{"compound": "triclinic technetium arsenide (TcAs4)", "space_group": "P-1", "system": "(11-2) surface", "method": "r2SCAN meta-GGA", "surface formation energy [J m⁻²]": 0.86}
{"compound": "tetragonal Cs1 F1 Mo1 O3 (201)", "space_group": "P-421m", "method": "r2SCAN+rVV10", "surface formation energy [J m⁻²]": 0.46}
{"compound": "monoclinic Bi1 F2 Mo1 N1 Ni2 O4 (130)", "space_group": "Cm", "method": "r2SCAN+rVV10", "surface formation energy [J m⁻²]": 0.87}
{"compound": "tetragonal Fe1 La2 N3 P1 Ti1 (001)", "space_group": "P4/nmm", "method": "r2SCAN meta-GGA", "surface formation energy [J m⁻²]": 1.13}
{"compound": "orthorhombic magnesium zinc selenide (MgZn2Se3)", "space_group": "Cmc21", "system": "(100) surface", "method": "r2SCAN meta-GGA", "surface formation energy [J m⁻²]": 0.37}
{"compound": "tetragonal Be6 P2 S1 Si1 (103)", "space_group": "P-4m2", "method": "r2SCAN+rVV10", "remark": "may be polar", "surface formation energy [J m⁻²]": 0.93}
{"compound": "cubic barium technetium oxide (Ba7Tc8O24)", "space_group": "Pm-3m", "system": "(100) surface", "method": "r2SCAN meta-GGA", "surface formation energy [J m⁻²]": 1.12}
{"compound": "cubic cobalt boride (Co7B)", "space_group": "Im-3m", "system": "(211) surface", "method": "r2SCAN meta-GGA", "surface formation energy [J m⁻²]": 2.05}
{"compound": "Cs8CrO5(N3)3F", "space_group": "P1", "system": "(100) surface, no spin", "method": "r2SCAN+rVV10", "remark": "perhaps lowered by a distortion", "surface formation energy [J m⁻²]": 0.32}
{"compound": "monoclinic Ag1 F24 Hg6 In1 O4 Si4 (001)", "space_group": "C2", "method": "r2SCAN meta-GGA", "surface formation energy [J m⁻²]": 0.29}
{"compound": "orthorhombic holmium rhodium germanide (Ho2Rh3Ge5)", "space_group": "Ibam", "system": "(021) surface", "method": "r2SCAN meta-GGA", "surface formation energy [J m⁻²]": 1.31}
{"compound": "Ta2CN", "space_group": "I41/amd", "system": "(100) surface", "method": "r2SCAN meta-GGA", "surface formation energy [J m⁻²]": 1.43}
{"compound": "orthorhombic Bi1 Co1 Pb9 Pd10 Zr10 (010)", "space_group": "Pmm2", "method": "r2SCAN meta-GGA", "surface formation energy [J m⁻²]": 1.23}
{"compound": "orthorhombic barium strontium copper oxide (Ba2SrCu3O7)", "space_group": "Pmmm", "system": "(103) surface", "method": "r2SCAN meta-GGA", "surface formation energy [J m⁻²]": 0.87}
{"compound": "Au2Sn3S4", "space_group": "R-3m", "system": "(01-12) surface", "method": "r2SCAN+rVV10", "remark": "perhaps lowered by a distortion", "surface formation energy [J m⁻²]": 0.24}
{"compound": "tetragonal cadmium indium lead arsenide (CdIn2PbAs4)", "space_group": "I-42m", "system": "(211) surface", "method": "r2SCAN+rVV10", "surface formation energy [J m⁻²]": 0.73}